Calculated properties

[DFT (r2SCAN)] Tl4CdPt3Cs2 in #166: volume = 30.4 Å³/atom